Calculated properties

* all-amorphous SiO2-on-InGaZnO4 stack, interstitial H (charge +1; 4.1 Å into the amorphous SiO2 from the interface; nearest its centre are H at 0.0 Å, O at 1.0 Å and O at 1.5 Å) in a stack: PBEsol on HSE06 geometries (remark: atoms' shifts narrowly missed their lab check; one small model of the interface) defect-induced initial-state O 1s core-level shift for one atom 1.0 Å from the defect center 2.93 eV, defect-induced initial-state O 1s core-level shift for one atom 1.5 Å from the defect center 1.72 eV, defect-induced initial-state Si 2p core-level shift for one atom 2.3 Å from the defect center 1.35 eV, defect-induced initial-state Si 2p core-level shift for one atom 2.4 Å from the defect center 1.13 eV, defect-induced initial-state O 1s binding-energy shift for one atom 2.5 Å from the defect center (lower-valued of 2 site types at that distance) 0.77 eV, defect-induced ΔE_B(O 1s) (initial state, one atom 2.5 Å from the defect center, higher of 2 distinct values there) 1.15 eV
* amorphous In-Ga-Zn-O (In:Ga:Zn = 10:1:1), O atom (bonded to 3 In and 1 Zn at 1.89 to 2.37 Å), defect-free, melt-quenched sample 7: LAK on r2SCAN geometries (remark: such values missed their lab check; a learned potential made the glass) ¹⁷O QCC (C_Q) 2.29 MHz
* La2Si2O7 with an amorphous structure, reaction La-O + HCl → La-Cl + H-O of one molecule with one La-O bond, attack at the La of one LaO6 unit, on a typical 2.46 Å bond whose leaving O is linked to 1 Si and 2 La at 120° and 132° to it: r2SCAN+rVV10 (remark: a learned potential made the glass; other bonds change too; the molecule falls apart with no barrier) ΔZPE of reaction (vs. free molecule + bare glass) 0.17 eV
* Rh (space group Fm-3m), free-standing 1.14 nm thick (100) film, 6 atomic layers, with 6.9 Cl atoms/nm² adsorbed in an ordered layer on the top face, 300 K, current along [011], by projection on atomic spheres: r2SCAN (remark: magnetic here, unlike the bulk, perhaps spuriously; functionals differ widely on its moments) proportion of the total ballistic conductance G_bal in the chlorine adlayer 1.3 %, layer-resolved ballistic conductance fraction (layer 1 from the top) 17.1 %, layer-resolved ballistic conductance fraction (layer 2 from the top) 16.7 %, layer-resolved ballistic conductance fraction (layer 3 from the top) 14.8 %, layer-resolved ballistic conductance fraction (layer 4 from the top) 15.2 %, layer-resolved ballistic conductance fraction (layer 5 from the top) 17.3 %
* the reaction Ru(cymene)(chd)(g) + 5 CH3CH2OH(g) → Ru(s) + 5 CH3CHO(g) + 8 C2H4(g), chd: 1,3-cyclohexadiene, cymene: p-cymene: rev-vdW-DF2 (remark: this method missed its lab check, putting depositions too far uphill) reaction energy without zero-point or thermal corrections 7.37 eV, reaction Gibbs energy at 200 °C with all gaseous species at partial pressures of 1 bar 0.56 eV, reaction Gibbs energy at 300 °C with all gaseous species at partial pressures of 1 bar -0.66 eV, reaction Gibbs energy at 400 °C with all gaseous species at partial pressures of 1 bar -1.87 eV
* HfO2 in the tetragonal P42/nmc phase with 3.12% barium and 6.25% tantalum substitution on the cation sublattice, fully relaxed, single Hf29Ta2BaO64 SQS: r2SCAN+rVV10 (remark: the tetragonal cell is distorted, and is tetragonal only on average) mean Born charge of tantalum 6.26 e, mean Born charge of hafnium 5.27 e, mean Born charge of barium 2.88 e, mean Born charge of oxygen -2.63 e
* (101)-oriented α-cristobalite SiO2 with 4.9 single surface silanol groups per square nanometer, etch step (*NH)SiF2(CH3) + HF(g) + H2O(g) → *NH2 + H2O(g) + SiF3(CH3)(g) (HF breaking the last Si-N back bond, with H2O as the proton's relay), simulation cell of 1.63 nm²: transition-state theory on r2SCAN+rVV10 (remark: this method missed its lab check on barriers; the products lie above the transition state) log10(k/s⁻¹) for barrier crossing from the adsorbed state at 25 °C 2.0, log10(k/s⁻¹) for barrier crossing from the adsorbed state at 250 °C 6.1, log10(k/s⁻¹) for barrier crossing from the adsorbed state at 600 °C 8.2
* the gas-phase protolysis Sn(CH3)2F2 + HF → Sn(CH3)F3 + CH4: ωB97M-V//ωB97X-D3(BJ) enthalpy of reaction at 298 K -61.2 kJ mol⁻¹, reaction Gibbs free energy (T = 100 °C, p = 1 bar) -58.1 kJ mol⁻¹, reaction Gibbs free energy (T = 200 °C, p = 1 bar) -57.3 kJ mol⁻¹, reaction Gibbs free energy (T = 300 °C, p = 1 bar) -56.3 kJ mol⁻¹, reaction Gibbs free energy (T = 400 °C, p = 1 bar) -55.2 kJ mol⁻¹
* zinc-blende GaAs (space group F-43m), S_As–V_Ga, spin magnetic moments of 2 and 1 μB in charge states 0 and -1, respectively: HISS (remark: the spin is unsure; such values missed their lab check) vertical photoluminescence energy for electron capture at charge 0 0.98 eV, vertical optical transition energy for electron ionization at q = -1 1.57 eV, E_em for hole capture at q = -1 (vertical, if radiative) 0.15 eV, vertical valence-band-to-defect transition energy, initial charge 0 0.73 eV
* Zn2SiO4 with an amorphous structure, reaction Zn-O + NH3 → Zn-NH2 + H-O of one molecule with one Zn-O bond, at one 2.01 Å bond picked for a low transition state and for a low product, with the attacked Zn bonded to 4 O, and the leaving O to 1 Si and 2 Zn at angles of 94° and 143° to the bond, with the molecule beside it, before it reacts: r2SCAN+rVV10 (remark: a learned potential made the glass; other bonds change too) Bader effective charge of the Zn being attacked 1.38 e, Bader charge q(O) of the leaving atom -1.49 e, QTAIM charge of the molecule's N atom -1.28 e, Bader charge q(H) of the transferred atom 0.50 e
* monoclinic ZrO2, Cl_O–H_i, charge -1, spin 1/2, on the O site with 3 Zr at a mean 2.09 Å, about C1 symmetry, nucleus: Zr with 7 O at 2.05 to 2.28 Å, 3.17 Å from the atom with the most spin: HSE06 (remark: hardly checked against measurements for such a metal; much of the isotropic part may be the PAW potential's error; the isotropic part is numerically unsure by about 3 MHz; the orbital term is left out, and may be large; the isotropic part lacks core polarization) ⁹¹Zr isotropic hyperfine coupling constant 21.3 MHz
* Ni2Al3 (space group P-3m1), V_Al⁰ center: PBEsol on r2SCAN geometries (remark: not checked against measurements) defect formation energy with the Al chemical potential set to bulk Al 3.15 eV
* the reaction CHNH2* → NH2* + CH* on Si-terminated Mo5Si3(110): optB88-vdW//rev-vdW-DF2 (remark: the same calculation in rev-vdW-DF2 missed its lab check) intrinsic activation energy of the surface step, from the adsorbed reactant 0.73 eV
* amorphous In-Ga oxide (In:Ga = 1:5), In atom (with a share of the trapped electrons; neighbours O at 2.11, 2.15, 2.17 and 2.32 Å; nearest metal Ga at 2.62 Å; 2.23 Å from the defect) at an O vacancy (charge 0; the missing O was bonded to 2 In and 2 Ga; nearest metals Ga at 1.0 Å, Ga at 2.2 Å, In at 2.2 Å, In at 2.8 Å and Ga at 3.2 Å): r2SCAN (remark: not checked against measurements; a learned potential made the glass; with the core hole its sign may differ) In 1s BE shift (initial state only) vs. mean In BE of the defect-free film -0.16 eV, initial-state indium 1s core-electron binding energy minus that of the same atom without the defect -0.07 eV
* amorphous indium-zinc oxide (1:3 In:Zn), Zn atom (bonded to 4 O; 3.66 Å from the defect) at an O vacancy holding one H (charge -1; as H on metal; the missing O was bonded to 1 In and 3 Zn; nearest metals Zn at 1.5 Å, Zn at 1.9 Å, In at 2.2 Å, Zn at 2.7 Å and Zn at 2.9 Å): r2SCAN (remark: such values missed their lab check; a learned potential made the glass; it may ionize in a larger cell; metals trap two of the electrons, and in HSE06 such forms are almost never as stable as charge +1) ⁶⁷Zn quadrupole coupling C_Q (eQV_zz/h) 22.9 MHz, η (EFG) 0.46
* a-HfO2 terminated by OH at an areal density of 6.7 nm⁻², band of the antisymmetric Hf-O stretch of O bonded to two Hf (one mode per cell) at the reacting site after the step O-HfCl3* + H2O → O-HfCl2(OH)* + HCl (earlier: HfCl4 binds at O-H and loses Cl as HCl), in-plane cell area of 1.2 nm²: r2SCAN+rVV10 (remark: one small patch, and a learned potential made the glass; the product may have lower forms) mean bond length ⟨r⟩ of the stretching bonds 1.906 Å, Cartesian spring constant between the bonded atoms along the internuclear axis 23.9 eV/Å²